First-principles data

[r2SCAN on HSE06 geometries] cubic BN (space group F4̄3m), nearest-neighbor C_B–Mg_B pair, charge -1, spin 1/2, about C1 symmetry, nucleus: B with 4 N at 1.54 to 1.59 Å, 2.55 Å from the atom with the most spin (remark: this charge is never the stable one): nuclear quadrupole coupling constant of ¹¹B = 0.31 MHz, integrated spin magnetization in the atom's Voronoi volume = 0.019 electrons
[r2SCAN on HSE06 geometries] 4H-SiC (space group P6₃mc), nearest-neighbor B_Si–Cl_C pair, 4H polytype, charge -1, spin 1/2, on the hexagonal site of C and the quasi-cubic site of Si, about C1 symmetry, nucleus: B with 3 C at 1.65 Å, part of the defect, 3.91 Å from the atom with the most spin: nuclear quadrupole coupling constant of ¹¹B = 3.89 MHz, integrated spin magnetization in the atom's Voronoi volume = 0.003 electrons